* interstitial-type O defect near the boundary of non-crystalline SiO2 on non-crystalline InGaZnO4, 6.2 Å into the amorphous InGaZnO4 from interface 2, bonded to 1 In + 1 O + 1 Zn at charge +2, bonded to 2 Ga + 1 In + 1 Zn at charge -2: r2SCAN (remark: one site in one model; the glass itself may hold the carrier; includes a wider rearrangement of the stack; the defect moves or rebonds away from this site; not converged with the cell's size; its depth differs with its charge; the same calculation in HSE06 missed its lab check) thermodynamic transition level ε(0/-2) relative to the valence band maximum of amorphous InGaZnO4 0.99 eV